{"formula": "ordered GaSe₀.₅S₀.₅", "sg": "R3m, No. 160", "case": "2D form, 3-layer", "xc": "PBE+D3(BJ)", "cleavage energy [J/m^2]": 0.3}
{"formula": "Al5GaP3As3", "sg": "P31m", "xc": "DFT-LDA", "reciprocal of the direction-averaged inverse hole effective mass [m_e]": 0.296}
{"formula": "InGa₂Al₂As₅", "sg": "R3m, No. 160", "xc": "DFT (PBEsol)", "formation energy [eV atom⁻¹]": -0.3}
{"formula": "MnFePdSi(110)", "sg": "F4̄3m, No. 216", "case": "4.1 Å slab", "xc": "DFT (PBEsol)", "E_surf [J/m^2]": 1.8}